Simulation summary

At the r²SCAN level, hexagonal V2N shows an unscreened plasma energy of the conduction electrons of 3.52 eV, a minimum unscreened ħω_p over polarizations of 3.26 eV, a lowest plasmon energy ħω_pl of 13.94 eV, an absorptance averaged over the solar spectrum in the opaque limit of 40 %, a visible transmittance T_vis at a film thickness of 10 nm of 15 % and a hyperbolic bandwidth of 0.00 eV.